- BeP₂Si (space group Pna2₁): DFT-r2SCAN enthalpy of formation -0.44 eV/atom
- AgPd₃Ta₆ (space group Amm2): DFT-r2SCAN enthalpy of formation -0.19 eV/atom
- GaNbOsSr (space group F4̄3m): DFT-PBEsol enthalpy of formation 0.30 eV/atom
- Nb₄S₃Se₅ (space group P3m1): r2SCAN+D3(BJ) enthalpy of formation -1.09 eV/atom
- AgAlHg₂Te₄ (space group I4̄2m): r2SCAN+rVV10 enthalpy of formation -0.28 eV/atom
- LaSi₄Ti₂ (space group I4/mmm): PET-OMat-S (machine-learned potential) enthalpy of formation -0.54 eV/atom
- AgAu₂Sn (space group P4/mmm): DFT-HSE06 (remark: doubtful: it includes the strain energy of another functional's geometry) enthalpy of formation -0.06 eV/atom
- CaGe₂Ni₂ (space group I4/mmm): SevenNet-l3i5 (machine-learned potential) enthalpy of formation -0.55 eV/atom
- InSc₂Zn (space group Fm3̄m): RPA@r2SCAN enthalpy of formation -0.41 eV/atom
- BaCdOTe (space group P6₃mc): DFT-HSE06 (remark: doubtful: it includes the strain energy of another functional's geometry) enthalpy of formation -1.67 eV/atom
- MgRh₄Sr (space group F4̄3m): DFT-PBEsol enthalpy of formation -0.16 eV/atom
- MgSi₄Y₂Zn₃ (space group Fmmm): DFT-r2SCAN enthalpy of formation -0.37 eV/atom